Relaxed structures from a DFT study of an ordered monolayer of the phosphonic acid C11H26NO3P (R-PO(OH)2 → RPO3H* + H*, R = 11-aminoundecyl, H* on a surface anion) on bare rutile SnO2(110)

They can include metastable forms, forms that only their symmetry keeps from distorting, and reference structures, such as a clean host or a free molecule. Many lattices were held, and may come from another functional. Learned potentials proposed many of the starting structures, and made any amorphous part.

A slab (11 C, 26 H, 1 N, 35 O, 1 P and 16 Sn atoms), relaxed in rev-vdW-DF2 with the first 24 atoms held:
90
Lattice="5.2423 3.6658 0 -3.8451 5.4987 0 0 0 48" pbc="T T F"
O 0.697 4.582 1
O 3.318 6.415 1
Sn -0.614 3.666 2.164
Sn 2.007 5.498 2.164
O 0.594 1.937 2.285
O 3.216 3.77 2.285
O -1.823 5.394 2.286
O 0.799 7.226 2.286
Sn 2.619 1.833 2.57
Sn 5.24 3.666 2.57
O 0.697 4.582 3.616
O 3.318 6.415 3.616
O 2.619 1.833 4.556
O 5.24 3.666 4.556
Sn 0.696 4.582 5.634
Sn 3.317 6.415 5.634
O 0.139 2.589 5.745
O 2.76 4.421 5.745
O -1.367 4.743 5.744
O 1.254 6.576 5.744
Sn 1.308 0.917 5.898
Sn 3.93 2.749 5.898
O 2.619 1.833 7.166
O 5.24 3.666 7.166
O -1.914 2.758 7.78
O 0.684 4.576 7.781
Sn -0.613 3.666 9.138
Sn 2.008 5.499 9.085
O 0.568 1.98 9.224
Sn 5.234 3.663 9.24
O 3.183 3.816 9.168
O -1.794 5.352 9.223
O 0.832 7.182 9.167
Sn -1.218 7.335 9.242
O 0.72 4.605 10.461
O 3.295 6.4 10.463
O 5.192 3.635 11.3
O -1.174 7.359 11.303
O 0.153 2.585 12.404
O -1.369 4.745 12.446
Sn 1.304 0.92 12.521
Sn 0.707 4.568 12.547
Sn -1.9 2.734 12.553
O 2.768 4.414 12.672
O 1.28 6.555 12.681
Sn 0.101 8.228 12.691
O 0.019 0.071 13.958
O 2.542 1.836 13.959
O -1.634 2.888 14.607
O 0.464 4.438 14.602
H -3.192 5.24 14.7
H -1.209 6.635 14.698
P -0.878 4.062 15.319
O -1.792 5.291 15.47
H 0.79 1.854 16.172
H 2.399 3.762 16.456
H -0.413 7.037 16.883
C -0.452 3.467 16.958
C 0.727 2.494 17.067
H -1.386 3.002 17.316
C 2.074 3.176 17.337
H -0.284 4.365 17.577
H 1.09 8.889 17.618
C -0.698 7.664 17.748
H 0.523 1.808 17.908
H 1.861 6.581 18.117
H 1.937 3.901 18.165
C 0.552 8.282 18.37
H -1.147 6.965 18.483
C 1.499 7.227 18.942
H -2.002 4.826 19.027
H 4.098 3.481 19.178
H -1.372 2.352 19.44
H 0.934 6.55 19.615
C -2.554 4.145 19.701
H 0.165 4.299 20.004
C -1.599 3.08 20.243
H 0.922 1.928 20.281
H -2.919 4.775 20.535
C -0.286 3.649 20.78
H 2.412 3.888 20.91
H 3.137 6.164 21.037
H -0.605 7.063 21.073
C 0.725 2.569 21.164
H -0.489 4.304 21.649
C 2.05 3.146 21.656
H 0.307 1.903 21.942
N -0.827 7.58 21.928
H 0.051 7.957 22.294
H 1.885 3.698 22.597

A slab (11 C, 26 H, 1 N, 35 O, 1 P and 16 Sn atoms), relaxed in rev-vdW-DF2 with the first 24 atoms held:
90
Lattice="5.2423 3.6658 0 -3.8451 5.4987 0 0 0 48" pbc="T T F"
O 0.697 4.582 1
O 3.318 6.415 1
Sn -0.614 3.666 2.164
Sn 2.007 5.498 2.164
O 0.594 1.937 2.285
O 3.216 3.77 2.285
O -1.823 5.394 2.286
O 0.799 7.226 2.286
Sn 2.619 1.833 2.57
Sn 5.24 3.666 2.57
O 0.697 4.582 3.616
O 3.318 6.415 3.616
O 2.619 1.833 4.556
O 5.24 3.666 4.556
Sn 0.696 4.582 5.634
Sn 3.317 6.415 5.634
O 0.139 2.589 5.745
O 2.76 4.421 5.745
O -1.367 4.743 5.744
O 1.254 6.576 5.744
Sn 1.308 0.917 5.898
Sn 3.93 2.749 5.898
O 2.619 1.833 7.166
O 5.24 3.666 7.166
O -1.911 2.752 7.783
O 0.688 4.569 7.784
Sn -0.613 3.66 9.139
Sn 2.011 5.495 9.088
O 0.568 1.973 9.229
O 3.187 3.811 9.173
O -1.791 5.349 9.225
O 0.832 7.176 9.166
Sn -1.218 7.331 9.244
Sn 1.393 9.154 9.244
O 0.726 4.592 10.461
O 3.294 6.396 10.467
O -1.176 7.356 11.31
O 1.358 9.114 11.307
O 0.143 2.57 12.441
O -1.364 4.743 12.414
Sn 0.692 4.579 12.543
Sn -2.529 6.398 12.529
Sn -1.926 2.763 12.564
Sn 3.923 2.758 12.697
O 2.755 4.439 12.675
O 1.253 6.571 12.68
O -3.77 5.49 13.968
O -1.249 7.25 13.971
O -1.689 2.942 14.625
O 0.487 4.384 14.585
H -0.024 0.678 14.721
H 1.99 2.081 14.72
P -0.336 3.282 15.339
O 0.507 2.011 15.536
H -1.516 4.839 16.669
C -0.757 4.074 16.913
H 0.991 5.351 16.871
H 1.639 2.89 17.482
H -1.24 3.32 17.56
C 0.464 4.712 17.603
H 3.269 4.747 17.732
C 1.442 3.699 18.208
H 0.101 5.385 18.4
C 2.774 4.321 18.627
H 0.04 7.967 18.602
H 0.338 0.636 18.814
H 0.969 3.212 19.083
C 3.713 3.316 19.294
H 2.593 5.172 19.315
C 5.06 3.908 19.708
H 2.335 7.561 19.738
H -1.309 5.853 20.075
H 3.215 2.886 20.184
H -0.35 1.117 20.369
C -3.126 4.736 20.425
H -0.678 3.509 20.784
C -1.812 5.341 20.917
H 0.96 5.385 21.059
H 1.571 7.962 21.283
C -0.857 4.313 21.526
H -2.027 6.128 21.666
H 1.525 3.031 21.847
C 0.483 4.918 21.943
H 3.2 4.835 21.987
H -1.339 3.826 22.396
C 1.445 3.897 22.543
H 0.325 5.732 22.675
N 2.739 4.519 22.844
H 3.372 3.868 23.312
H 1.028 3.505 23.487
